Simulation summary

Task: estimate the WC result for ordered GeS0.5Te0.5 in Pm.
Answer: lowest optical phonon at the zone centre (negative if imaginary) 54.52 cm⁻¹

Q: What does LCBOP (force field) give for a 2D sheet of carbon (-1.2% in-plane biaxial strain)?
A: The lowest optical phonon at the zone centre (negative if imaginary) is 809.9 cm⁻¹.

Q: What does PET-MAD-S 1.6 (machine-learned potential) give for β-tin nitride ((0001)-plane biaxial strain: +3%)?
A: The lowest optical phonon at the zone centre (negative if imaginary) is 61.57 cm⁻¹.

Q: What does DFT (PBE) give for chalcopyrite AgGaSe2 in I-42d?
A: The lowest optical phonon at the zone centre (negative if imaginary) is 26.57 cm⁻¹.

Task: estimate the WC result for hafnium germanate in Cmmm.
Answer: lowest optical phonon at the zone centre (negative if imaginary) 115.8 cm⁻¹

Task: estimate the rSCAN result for 2H-silicon carbide (+1.5% biaxial strain in (0001), no Poisson relaxation).
Answer: lowest optical phonon at the zone centre (negative if imaginary) 271.3 cm⁻¹

Q: What does PET-OMat-S (machine-learned potential) give for cooperite (platinum(II) sulfide)?
A: The lowest optical phonon at the zone centre (negative if imaginary) is 106.4 cm⁻¹.

Q: What does SevenNet-l3i5 (machine-learned potential) give for BaPbSn2O6 in P4/mmm?
A: The lowest optical phonon at the zone centre (negative if imaginary) is -81.45 cm⁻¹.